With DFT-r2SCAN, we obtain for Pt7GaGe2 (space group I4/mmm) a Pt–Ge nearest-neighbor distance of 2.51 Å, a Pt–Ga nearest-neighbor distance of 2.78 Å and a NN Pt–Pt separation of 2.78 Å.

With DFT-r2SCAN, we obtain for BaCo2S3 (space group Cmcm) a Co–S nearest-neighbor distance of 2.23 Å and a Ba–S nearest-neighbor distance of 3.35 Å.

With DFT-r2SCAN, we obtain for WIr5 (space group Cmmm) a W–Ir nearest-neighbor distance of 2.67 Å and a NN Ir–Ir separation of 2.68 Å.

Calculations on Na2MgInF7 (space group Pnma) with DFT-r2SCAN yield a Mg–F nearest-neighbor distance of 1.94 Å, an In–F nearest-neighbor distance of 2.05 Å and a Na–F nearest-neighbor distance of 2.21 Å.

With DFT-r2SCAN, we obtain for Y3Ag2Zn2 (space group C2/m) a NN Zn–Zn separation of 2.42 Å, an Ag–Zn nearest-neighbor distance of 2.79 Å and an Y–Zn nearest-neighbor distance of 2.87 Å.

With DFT-r2SCAN, we obtain for Li4CeY3S8 (space group R-3m) a Li–S nearest-neighbor distance of 2.70 Å, an Y–S nearest-neighbor distance of 2.74 Å and a Ce–S nearest-neighbor distance of 2.82 Å.

With DFT-r2SCAN, we obtain for Hf3AlCN (space group P-3m1) a Hf–C nearest-neighbor distance of 2.22 Å, a Hf–N nearest-neighbor distance of 2.26 Å and a Hf–Al nearest-neighbor distance of 2.93 Å.

With r2SCAN+rVV10, we obtain for C14H14N4S4 (space group C2/c) a C–H nearest-neighbor distance of 1.08 Å, a C–N nearest-neighbor distance of 1.30 Å, a NN C–C separation of 1.39 Å and a C–S nearest-neighbor distance of 1.73 Å.

Calculations on Sr5Zn4Ga (space group P4/mmm) with DFT-r2SCAN yield a Sr–Zn nearest-neighbor distance of 3.35 Å and a Sr–Ga nearest-neighbor distance of 3.36 Å.

With DFT-r2SCAN, we obtain for Ba3Np2PuO9 (space group C2/m) a Pu–O nearest-neighbor distance of 2.19 Å, a Np–O nearest-neighbor distance of 2.20 Å and a Ba–O nearest-neighbor distance of 2.72 Å.

Calculations on Pd2GeSb (space group P2_1/c) with DFT-r2SCAN yield a Pd–Ge nearest-neighbor distance of 2.50 Å and a Pd–Sb nearest-neighbor distance of 2.71 Å.

Calculations on Ti2PdBi (space group P-3m1) with r2SCAN+rVV10 yield a Ti–Pd nearest-neighbor distance of 2.59 Å and a Pd–Bi nearest-neighbor distance of 2.87 Å.